Calculations on the surface reaction Ta(CH3)(NH2)Cl2(ads) + H(ads) → Ta(NH2)Cl2(ads) + CH4(ads) on N-terminated ε-TaN(10-11) with RPBE//rev-vdW-DF2 (remark: this method puts whole depositions too far uphill) yield a ΔE_rxn (species adsorbed separately) of 0.04 eV. Calculations on the reaction AsH3 → AsH2* + H* on clean Ge(100)-p(2×2) with buckled dimers (1.28 nm² cell) with HSE06-D3(BJ)//r2SCAN+rVV10 (remark: not checked against measurements) yield a ΔE_r for forming the adsorbed products from the non-interacting reactants of -1.62 eV.